SG4 gives monoclinic CaPb4Te2Se3 (space group Cm) (remark: doubtful) a directionally averaged hole effective mass (harmonic mean) of 0.245 m_e. PBEsol predicts that ThCr2Si2-type BaRh2As2 has a density of states N(E) averaged over approximately E_F ± 0.4 eV of 0.651 states/eV per atom. WC gives a neutral phosphorus-on-silicon antisite in orthorhombic Nb5Si2P (space group Fmmm) (32-atom simulation cell, with respect to the elemental phases) (remark: doubtful: it includes the strain energy of another functional's geometry) an E_f of -0.47 eV. HSE06 gives monoclinic Ba8Pt3Pd2 (space group C2/m) (remark: doubtful: it includes the strain energy of another functional's geometry) a formation energy from the elements of -0.66 eV per atom. LDA gives the (010) surface plane of orthorhombic RbK2I3 (space group Immm) (film 10.7 angstroms in thickness) an electron affinity (EA) of 2.19 eV. BEEF-vdW gives a nanosheet of monoclinic PtSSe (space group C2/m) (1L nanosheet) an electron affinity (EA) of 4.71 eV. r²SCAN predicts that a neutral tin-on-titanium antisite in monoclinic WTi2SnS8 (space group C2/m) (36-atom host supercell) has a mean outward relaxation of the nearest neighbours around the defect of 0.103 Å and a displacement d_max of the most displaced host atom of 0.329 Å. LDA predicts that rhombohedral TaNb2Ag6 (space group R-3m) has a theoretical VBM–CBM gap of 0.00 eV. r2SCAN-L predicts that a zirconium atom occupying a vanadium lattice site (site 2 of 2) in triclinic silver vanadium oxide (space group P-1) (1-in-8 replacement) has a M_tot per cell of 1 Bohr magnetons and a max. atomic spin moment m_s of 0.414 Bohr magnetons. PET-OMat-S (machine-learned potential) gives monoclinic Nb2Mo3 (space group C2/m) an average volume per atom of 16.7 Å³ per atom. HSEsol gives rhombohedral Mg4IrRh3 (space group R-3m) a density of states N(E) averaged over approximately E_F ± 0.4 eV of 0.372 states/eV per atom. PET-OMat-S (machine-learned potential) gives orthorhombic VCoNi2Si5 (space group Imm2) a formation energy from the elements of -0.40 eV per atom.